Simulation summary

Q: What does r²SCAN give for tetragonal zinc tin antimonide in I-42d, no. 122?
A: The mass per unit volume is 5.63 g/cm3.
Experimentally, ZnSnSb2 (I-42d) has a density of 5.752 g/cm³ (chalcopyrite, X-ray).

Q: What does r²SCAN+rVV10 give for CsHgBi in P4/nmm?
A: The mass per unit volume is 7.72 g/cm3, the E_coh per atom is 1.71 eV/atom and the electronic density of states at the Fermi level N(E_F) is 0.355 per eV per atom.

Task: estimate the vdW-DF-cx result for tetragonal K1 Te6 Th2 in I4/mmm, no. 139.
Answer: mass per unit volume 7.14 g/cm3, ΔE vs. competing phases 105 meV atom⁻¹ and electronic density of states at the Fermi level N(E_F) 0.36 per eV per atom

Q: What does PBEsol give for hexagonal H1 Pt3 Y1 in P6_3/mmc, no. 194?
A: The mass per unit volume is 15.67 g/cm3 and the electronic density of states at the Fermi level N(E_F) is 0.21 per eV per atom.

Q: What does r²SCAN give for monoclinic C6 Ca1 Lu2 in C2/m, no. 12?
A: The mass per unit volume is 6.34 g/cm3, the E_coh per atom is 6.52 eV/atom and the electronic density of states at the Fermi level N(E_F) is 0.173 per eV per atom.

Q: What does r²SCAN+rVV10 give for NaCaTa2O6 in Cmmm?
A: The mass per unit volume is 7.21 g/cm3, the ΔE vs. competing phases is 35 meV atom⁻¹, the E_coh per atom is 6.77 eV/atom and the electronic density of states at the Fermi level N(E_F) is 0.18 per eV per atom.

Task: estimate the r²SCAN result for BiZnO3 in R3.
Answer: mass per unit volume 8.36 g/cm3, ΔE vs. competing phases 61 meV atom⁻¹ and E_coh per atom 3.71 eV/atom

Q: What does r²SCAN+rVV10 give for tetragonal At1 Br1 F2 Sr2 in P4mm, no. 99?
A: The mass per unit volume is 5.61 g/cm3 and the ΔE vs. competing phases is 12 meV atom⁻¹.

Task: estimate the rev-vdW-DF2 result for orthorhombic aluminium thiophosphate in I222, no. 23.
Answer: mass per unit volume 2.12 g/cm3 and ΔE vs. competing phases 14 meV atom⁻¹

Q: What does r²SCAN give for tetragonal Al2 K1 Na1 O4 in I-4, no. 82?
A: The mass per unit volume is 2.80 g/cm3, the ΔE vs. competing phases is 42 meV atom⁻¹ and the E_coh per atom is 5.33 eV/atom.

Task: estimate the r²SCAN+rVV10 result for orthorhombic Ba1 Bi1 Pd1 Sn1 in Cmcm, no. 63.
Answer: mass per unit volume 8.18 g/cm3, E_coh per atom 3.97 eV/atom and electronic density of states at the Fermi level N(E_F) 0.374 per eV per atom

Q: What does PBE give for rhombohedral Nb5 V8 in R3m, no. 160?
A: The mass per unit volume is 7.18 g/cm3, the ΔE vs. competing phases is 45 meV atom⁻¹, the E_coh per atom is 6.01 eV/atom and the electronic density of states at the Fermi level N(E_F) is 1.27 per eV per atom.